Relaxed structures from a DFT study of Ta on Al's site in YAl3N4 (Cm)

They can include metastable forms and reference structures, such as a clean host or a free molecule. Learned potentials proposed many of the starting structures, and made any amorphous part.

A periodic cell (Al26N36TaY9, net moment 2 μB), relaxed in DD-RSH-CAM:
72
Lattice="0 -9.8123 0 9.1326 0 5.0285 -8.6343 -4.9061 5.0669" pbc="T T T"
N 0.133 -8.173 1.319
N 0.135 -4.908 1.321
N 0.131 -1.642 1.318
Al 1.843 -8.184 2.053
Al 1.843 -4.907 2.06
Al 1.842 -1.63 2.052
Al -1.343 -8.178 2.438
Al -1.34 -4.909 2.434
Al -1.343 -1.64 2.438
N -1.225 -9.815 3.426
N 4.665 -8.157 3.445
N -1.235 -6.543 3.432
N 4.697 -4.909 3.423
N -1.235 -3.275 3.432
N 4.664 -1.661 3.445
N 1.281 -8.188 3.908
N 1.29 -4.906 3.931
N 1.281 -1.623 3.907
N -4.627 -9.811 3.971
N -4.63 -6.532 3.983
N -4.629 -3.279 3.984
N 7.051 -9.813 4.082
Al 0.39 -9.812 4.42
Al 0.4 -6.561 4.392
Al 6.306 -4.906 4.447
Al 0.4 -3.251 4.391
Al -5.512 -11.444 4.493
Al -5.513 -8.181 4.493
Al 6.262 -8.158 4.503
Al -5.542 -4.906 4.471
Al 6.262 -1.656 4.503
Y 3.171 -11.455 5.043
Y -2.705 -9.814 5.04
Y 3.172 -8.175 5.042
Y 3.211 -4.908 5.042
Y 9.086 -0.001 5.002
Y -2.698 -6.515 5.078
Y -2.697 -3.303 5.079
N 0.193 -12.968 6.426
N -2.571 -11.456 6.383
N 3.353 -9.814 6.371
N -2.572 -8.173 6.383
N 0.192 -6.655 6.429
N 3.378 -6.544 6.376
N 3.378 -3.273 6.377
N -5.822 -11.447 6.516
N 0.102 -9.812 6.512
N -5.822 -8.179 6.515
N 6.006 -8.162 6.53
N -5.815 -4.907 6.51
N -2.528 -4.91 6.496
N 6.024 -4.907 6.5
N 6.006 -1.651 6.529
Al -0.867 -11.412 7.127
Al 5.05 -9.812 7.127
Al -0.867 -8.212 7.128
Al 5.065 -6.539 7.138
Al 5.066 -3.275 7.138
Ta -0.616 -4.904 7.241
Al -4.054 -11.448 7.505
Al 1.897 -9.815 7.502
Al -4.055 -8.183 7.505
Al 1.93 -6.585 7.508
Al 1.93 -3.232 7.508
Al -4.052 -4.91 7.561
N 1.978 -4.909 8.427
N 2.02 -11.435 8.496
N 2.019 -8.195 8.495
N -1.445 -11.449 9.002
N -1.445 -8.175 9.003
Y 0.491 -11.455 10.07
Y 0.491 -8.173 10.071

A periodic cell (Al26N36TaY9, charge -2), relaxed in DD-RSH-CAM with forces of up to 0.11 eV/Å left:
72
Lattice="0 -9.8123 0 9.1326 0 5.0285 -8.6343 -4.9061 5.0669" pbc="T T T"
N 0.142 -8.175 1.233
N 0.119 -4.8 1.171
N 0.129 -1.599 1.232
Al 1.835 -4.794 1.93
Al 1.827 -8.147 2.009
Al 1.834 -1.574 1.992
Al -1.341 -8.142 2.344
Al -1.344 -4.832 2.317
Al -1.344 -1.586 2.368
N -1.243 -6.479 3.218
N -1.222 -9.755 3.38
N 4.629 -8.148 3.427
N -1.253 -3.202 3.366
N 4.639 -1.639 3.437
N 4.57 -4.943 3.472
N 1.285 -4.716 3.699
N 1.255 -11.34 3.857
N 1.257 -8.082 3.869
N 7.155 -6.551 3.947
N -4.557 -9.828 3.964
N -4.566 -6.507 4.006
N -4.588 -3.248 3.966
N 7.016 -9.794 4.05
N 6.978 -3.373 4.069
Al 0.348 -6.308 4.293
Al 0.383 -3.181 4.317
Al 0.385 -9.713 4.365
Al -5.49 -11.437 4.466
Al -5.421 -8.174 4.524
Al 6.244 -8.174 4.47
Al 6.178 -4.961 4.53
Al -5.474 -4.878 4.501
Al 6.237 -1.635 4.486
Y -2.654 -9.811 5.045
Y 3.141 -8.149 5.036
Y -2.563 -6.541 5.021
Y 3.139 -1.645 5.008
Y 2.999 -4.954 5.099
Y -2.667 -3.309 5.051
N 3.35 -9.821 6.336
N 3.375 -3.273 6.342
N 0.168 -12.945 6.407
N -2.605 -11.46 6.385
N -2.601 -8.181 6.411
N 3.406 -6.584 6.426
N -2.546 -4.939 6.439
N -5.847 -11.406 6.451
N 5.992 -8.164 6.506
N -5.777 -8.12 6.484
N -5.791 -4.867 6.506
N 5.984 -4.902 6.518
N 5.991 -1.624 6.515
N 0.067 -9.771 6.572
Ta -0.536 -5.128 6.959
Al -0.895 -11.43 7.138
Al 5.055 -9.801 7.106
Al 5.059 -3.264 7.11
Al 5.089 -6.534 7.159
Al -1.004 -8.256 7.335
Al -4.109 -11.434 7.496
Al 1.93 -9.805 7.515
Al -4.08 -8.187 7.54
Al -4.031 -4.901 7.542
Al 1.933 -3.252 7.481
Al 1.986 -6.581 7.625
N 0.077 -6.778 7.741
N 2.038 -11.449 8.462
N 2.185 -8.259 8.544
N 2.082 -4.86 8.481
Y 0.441 -8.072 9.875
Y 0.412 -4.883 9.927
Y 0.491 -11.411 10.033

A periodic cell (Al26N36TaY9, charge -1, net moment 3 μB), relaxed in DD-RSH-CAM:
72
Lattice="0 -9.8123 0 9.1326 0 5.0285 -8.6343 -4.9061 5.0669" pbc="T T T"
N 0.128 -8.191 1.289
N 0.156 -4.907 1.31
N 0.129 -1.624 1.287
Al 1.822 -8.185 2.053
Al 1.86 -4.906 2.058
Al 1.823 -1.627 2.051
Al -1.341 -8.188 2.419
Al -1.322 -4.909 2.433
Al -1.34 -1.629 2.417
Al 4.495 -9.817 2.527
N -1.232 -9.815 3.421
N -1.219 -6.565 3.376
N 4.707 -4.91 3.411
N -1.221 -3.252 3.376
N 4.63 -8.146 3.479
N 4.628 -1.674 3.481
N 1.263 -8.183 3.895
N 1.324 -4.905 3.918
N 1.262 -1.625 3.893
N -4.622 -9.812 3.976
N -4.591 -6.53 3.997
N -4.591 -3.282 3.998
N 7.039 -9.813 4.096
Al 0.385 -9.811 4.406
Al 0.377 -6.523 4.419
Al 6.311 -4.907 4.443
Al 0.379 -3.286 4.416
Al -5.492 -11.456 4.502
Al -5.492 -8.169 4.502
Al 6.249 -8.166 4.506
Al -5.51 -4.907 4.486
Al 6.249 -1.648 4.507
Y -2.7 -9.815 5.048
Y 3.23 -4.907 5.042
Y 3.128 -11.468 5.065
Y 3.132 -8.163 5.063
Y -2.633 -6.482 5.077
Y -2.63 -3.34 5.078
N 0.222 -12.91 6.417
N -2.561 -11.47 6.382
N 3.35 -9.815 6.377
N -2.562 -8.162 6.384
N 0.217 -6.709 6.423
N 3.388 -6.535 6.391
N 3.389 -3.282 6.394
N -5.816 -11.454 6.513
N 0.11 -9.812 6.521
N -5.815 -8.172 6.511
N 6.001 -8.168 6.53
N -5.842 -4.906 6.526
N 6.031 -4.907 6.492
N 6.002 -1.645 6.53
N -2.658 -4.913 6.565
Al -0.85 -11.417 7.125
Al 5.05 -9.813 7.127
Al -0.851 -8.209 7.127
Al 5.079 -6.54 7.147
Ta -0.729 -4.901 7.142
Al 5.08 -3.274 7.148
Al -4.049 -11.46 7.505
Al 1.903 -9.815 7.518
Al -4.05 -8.172 7.505
Al 1.922 -6.575 7.507
Al 1.921 -3.243 7.508
N 2.023 -4.91 8.445
N 2.035 -11.442 8.507
N 2.034 -8.188 8.505
N -1.446 -11.451 9.005
N -1.446 -8.174 9.006
Y 0.444 -4.908 10.012
Y 0.491 -11.454 10.068
Y 0.493 -8.173 10.069

A periodic cell (Al26N36TaY9, charge -1, net moment 1 μB), relaxed in DD-RSH-CAM:
72
Lattice="0 -9.8123 0 9.1326 0 5.0285 -8.6343 -4.9061 5.0669" pbc="T T T"
N 0.126 -8.205 1.274
N 0.158 -4.909 1.304
N 0.121 -1.61 1.274
Al 1.817 -8.193 2.047
Al 1.863 -4.907 2.05
Al 1.816 -1.62 2.046
Al -1.344 -8.188 2.411
Al -1.332 -4.91 2.406
Al -1.346 -1.628 2.411
Al 4.489 -9.816 2.556
N -1.238 -9.814 3.418
N -1.228 -6.559 3.356
N 4.709 -4.909 3.4
N -1.231 -3.26 3.358
N 4.609 -8.127 3.492
N 4.605 -1.691 3.493
N 1.247 -8.181 3.894
N 1.333 -4.905 3.911
N 1.245 -1.63 3.892
N -4.612 -9.812 3.977
N -4.577 -6.529 4.007
N -4.58 -3.284 4.006
N 6.986 -9.815 4.056
Al 0.376 -9.812 4.401
Al 0.371 -6.515 4.389
Al 6.31 -4.907 4.437
Al 0.37 -3.298 4.389
Al -5.479 -11.456 4.506
Al -5.479 -8.169 4.506
Al 6.233 -8.168 4.497
Al -5.492 -4.907 4.515
Al 6.23 -1.647 4.498
Y 3.245 -4.908 5.043
Y 3.109 -11.472 5.075
Y -2.695 -9.814 5.052
Y 3.114 -8.159 5.073
Y -2.612 -6.457 5.095
Y -2.613 -3.358 5.095
N 0.243 -12.944 6.44
N -2.558 -11.477 6.384
N 3.352 -9.814 6.377
N -2.56 -8.151 6.384
N 0.237 -6.676 6.444
N 3.392 -6.532 6.399
N 3.393 -3.286 6.399
N -5.82 -11.455 6.507
N 0.11 -9.812 6.531
N -5.822 -8.172 6.505
N 6.001 -8.169 6.53
N -5.842 -4.907 6.547
N 6.025 -4.908 6.482
N 6.002 -1.645 6.529
N -2.682 -4.91 6.593
Al -0.852 -11.419 7.135
Al 5.055 -9.813 7.124
Al -0.854 -8.204 7.136
Ta -0.676 -4.899 7.071
Al 5.085 -6.542 7.153
Al 5.086 -3.273 7.153
Al -4.055 -11.46 7.502
Al 1.915 -9.814 7.527
Al -4.057 -8.169 7.502
Al 1.948 -6.568 7.535
Al 1.949 -3.249 7.537
N 2.05 -11.438 8.512
N 2.048 -8.19 8.51
N 2.041 -4.91 8.475
N -1.446 -11.453 9.004
N -1.446 -8.171 9.005
Y 0.395 -4.907 9.975
Y 0.499 -11.459 10.064
Y 0.498 -8.17 10.065
